Task: estimate the DD-PBE0 on HSE06 geometries result for the $\mathrm{Mg_{Si}}$–$\mathrm{B_{Si}}$ complex in 4H-SiC [#186] (4H polytype, charge 0, spin 3/2, on the quasi-cubic site of Si and the quasi-cubic site of Si, about C1 symmetry) (remark: such values missed their lab check; the ground state is unsure; not corrected for spin contamination; values under 150 MHz may be the supercell's; D's sign means little).
Answer: ZFS parameter D (spin-spin only) -283 MHz and magnitude of the transverse zero-field splitting from dipolar spin-spin coupling alone 80 MHz